First-principles data

Formula, Symmetry, Method, Computed minimum direct band gap [eV]
Cl4Hf, "P2/c, No. 13", rVV10, 3.784